Calculated properties

Formula  Case  Functional  Remark  Result
surface reaction CH₂NH(a) → CH₂N(a) + H(a) on the Si termination of HfSi(210) (unit cell axes b < c < a)  -  rev-vdW-DF2  not checked against measurements  surface reaction energy ΔE, each adsorbate in its own cell -0.21 eV
Mo(110) whose terrace holds 0.9 Cl atoms per nm²  etch step *MoCl3 + *Cl → MoCl4(g) (the Mo is an adatom, and takes Cl from the terrace), 1.12 nm² cell  RPBE//r²SCAN+rVV10  not checked against measurements; the initial surface has a lower form  reaction energy to the adsorbed product in its most stable configuration found 0.06 eV
cleavage of bromine from surface-bound SiBr₃, with SiBr₂ and Br both staying adsorbed, on tetragonal MoSi₂(112) terminated by silicon  -  rev-vdW-DF2  not checked against measurements  surface reaction energy ΔE, each adsorbate in its own cell -0.42 eV
clean AlN(000-1)-2×2 with Al adatoms  reaction In(CH3)3(g) → In(CH3)2* + CH3* (dissociative adsorption; In(CH3)2 goes to the N rest atom and CH3 to the Al adatom) at an adatom and the nearest rest atom (bare Al and bare N), 1.00 nm² cell  ωB97M-V//r²SCAN+rVV10  not checked against measurements; other bonds change too  energy of reaction, from isolated reactants to product -4.93 eV